* orthorhombic GaAsS₃ (Cmc2₁, #36): HSE06+D3 enthalpy of formation -0.39 eV atom⁻¹
* PtGeSe (Pca21): HSE06 calculated band gap Eg 0.91 eV